crystal  symmetry  case  method  proportion of lattice thermal conductivity due to interband phonon tunnelling at 300 K (Boltzmann transport, HSE06, modified mass for one element) [%]  HSE06-BTE ratio of four-phonon to total scattering for heat-conducting modes at T = 300 K, with the mass of one atomic species altered [%]  median mean free path for heat conduction at 300 K from the phonon Boltzmann equation with HSE06 and a modified mass for one element [nm]  κ_lat(300 K) along the a axis from the BTE with HSE06 force constants and mass substitution on one element [W/(m·K)]  lattice thermal conductivity along the b axis at 300 K from the Boltzmann transport equation in HSE06 with the atomic mass of one element changed [W/(m·K)]  c-axis κL at 300 K (HSE06, phonon BTE, one element's mass modified) [W/(m·K)]
β-TaON  P21/c  temperature: 300, mass of: Ta, mass: 92.9  Boltzmann equation in the hybrid HSE06, with Ta's mass set to 92.9  1.49  2.1  70.3  25.48  26.24  25.71
AgZnGaTe3  C2221  temperature: 300, mass of: Te, mass: 32.1  Boltzmann equation in the hybrid HSE06, with Te's mass set to 32.1  2.70  21.5  143.5  3.66  3.44  3.99
Ca3Ga2P4  C2/c  temperature: 300, mass of: Ga, mass: 27.0  Boltzmann equation in the hybrid HSE06, with Ga's mass set to 27  16.95  17.8  16.5  2.05  2.16  1.84
Bi3ScMo2O12  C2/c  temperature: 300, grain: 20, mass of: Bi, mass: 73.0  Boltzmann equation in the hybrid HSE06, with Bi's mass set to 73  35.45  11.5  8.1  1.76  1.11  2.04